Calculated properties

The (001) facet of C54-titanium disilicide (film thickness 17.0 Å) was studied in DFT (PBEsol), where its electronic density of states near the Fermi level (within about 0.2 eV) equals 0.501 states/eV per atom. Within DFT (PBE), the (110) surface of PdAu (space group P4/nmm) (8.1 Å film) is found to have an electronic density of states near the Fermi level (within about 0.2 eV) of 1.027 states/eV per atom. A (10-10) thin film of palladium (Pd) (slab thickness of about 14 Å) was studied in r2SCAN meta-GGA, where its electronic density of states near the Fermi level (within about 0.2 eV) equals 2.029 states/eV per atom. The (010) surface of TiGeSi (space group Imm2) (5.2 Å film) was studied in r2SCAN meta-GGA, where its electronic density of states near the Fermi level (within about 0.2 eV) equals 0.681 states/eV per atom.